{"compound": "HfAgSi2", "space_group": "P4/nmm", "method": "LDA", "remark": "doubtful: it includes the strain energy of another functional's geometry", "ΔHf [eV per atom]": -0.37}
{"compound": "α-CF4", "method": "vdW-DF-C09", "remark": "doubtful: it includes the strain energy of another functional's geometry", "ΔHf [eV per atom]": -1.90}
{"compound": "AgAuIn4", "space_group": "Ama2", "method": "MACE-MPA-0 (machine-learned potential)", "ΔHf [eV per atom]": -0.06}
{"compound": "ordered PbGe0.25Si1.75", "space_group": "P3m1", "method": "PBEsol", "ΔHf [eV per atom]": 0.33}
{"compound": "HgZn3SeTe3", "space_group": "Amm2", "method": "r²SCAN", "ΔHf [eV per atom]": -0.48}
{"compound": "Ti2MnIr2PdAl2", "space_group": "P-4m2", "method": "HSE06", "remark": "doubtful: it includes the strain energy of another functional's geometry", "ΔHf [eV per atom]": -0.85}
{"compound": "MnPd5Sb", "space_group": "P4/mmm", "method": "HSE06", "remark": "doubtful: it includes the strain energy of another functional's geometry", "ΔHf [eV per atom]": -0.61}
{"compound": "AlGa4NSb4", "space_group": "R3m", "method": "MS1", "remark": "doubtful: it includes the strain energy of another functional's geometry", "ΔHf [eV per atom]": 0.04}
{"compound": "Mn5Al6", "space_group": "Immm", "method": "HSE06", "remark": "doubtful", "ΔHf [eV per atom]": -0.10}
{"compound": "Hf4TiTa", "space_group": "Amm2", "method": "PET-OMat-S (machine-learned potential)", "ΔHf [eV per atom]": 0.16}
{"compound": "Tl2Sc2Bi2S", "space_group": "I4/mmm", "method": "rVV10", "ΔHf [eV per atom]": -0.67}
{"compound": "PbWS2Se2", "space_group": "C2/m", "method": "PET-OMat-S (machine-learned potential)", "remark": "doubtful: it includes the strain energy of another functional's geometry", "ΔHf [eV per atom]": -0.26}
{"compound": "TiMoAs", "space_group": "P-62m", "method": "PBEsol", "ΔHf [eV per atom]": -0.66}
{"compound": "C6H18F2N2Pd", "space_group": "C2/m", "method": "r2SCAN+rVV10", "ΔHf [eV per atom]": -0.40}
{"compound": "Pb2SnHgS4", "space_group": "P2/m", "method": "HSE06", "remark": "doubtful: it includes the strain energy of another functional's geometry", "ΔHf [eV per atom]": -0.34}
{"compound": "Ba9Te2SeC9", "space_group": "P-62m", "method": "PBEsol", "ΔHf [eV per atom]": -0.45}
{"compound": "Al7AsSb6", "space_group": "I-4m2", "method": "PET-OMAD-S (machine-learned potential)", "ΔHf [eV per atom]": -0.15}
{"compound": "Na2PbF2I4", "space_group": "I4/mmm", "method": "LDA", "remark": "doubtful: it includes the strain energy of another functional's geometry", "ΔHf [eV per atom]": -1.40}
{"compound": "CsRbOsCl4Br2", "space_group": "I-4m2", "method": "MS-PBEl", "remark": "doubtful: it includes the strain energy of another functional's geometry", "ΔHf [eV per atom]": -1.04}
{"compound": "LuPt5As", "space_group": "P4/mmm", "method": "WC", "remark": "doubtful: it includes the strain energy of another functional's geometry", "ΔHf [eV per atom]": -0.74}
{"compound": "FeNiCu2", "space_group": "I-4m2", "method": "LDA", "ΔHf [eV per atom]": 0.09}
{"compound": "ScInS2", "space_group": "R-3m", "method": "r²SCAN", "ΔHf [eV per atom]": -1.51}
{"compound": "YScOS2", "space_group": "P4/nmm", "method": "r²SCAN", "ΔHf [eV per atom]": -2.79}
{"compound": "WPt3S8", "space_group": "C2/m", "method": "rVV10", "ΔHf [eV per atom]": -0.43}
{"compound": "CoCu3C6N6", "space_group": "P-31m", "method": "PBEsol", "ΔHf [eV per atom]": 0.35}
{"compound": "Ca2B2SiO7", "space_group": "P-421m", "method": "r²SCAN", "ΔHf [eV per atom]": -3.11}
{"compound": "InGeP", "space_group": "P3m1", "method": "r2SCAN+D3(BJ)", "remark": "doubtful: it includes the strain energy of another functional's geometry", "ΔHf [eV per atom]": 0.03}
{"compound": "BaAgNaSe2", "space_group": "Cmme", "method": "HSE06", "ΔHf [eV per atom]": -1.17}
{"compound": "FeRh3Ni3", "space_group": "I4mm", "method": "r²SCAN", "remark": "doubtful", "ΔHf [eV per atom]": 0.01}
{"compound": "WSn2PtTe8", "space_group": "P3m1", "method": "r2SCAN+rVV10", "remark": "doubtful: it includes the strain energy of another functional's geometry", "ΔHf [eV per atom]": -0.08}
{"compound": "Ta2IrAl3", "space_group": "P63/mmc", "method": "optB88-vdW", "remark": "doubtful: it includes the strain energy of another functional's geometry", "ΔHf [eV per atom]": -0.54}
{"compound": "Pb3ZnS4", "space_group": "P-43m", "method": "r²SCAN", "ΔHf [eV per atom]": -0.50}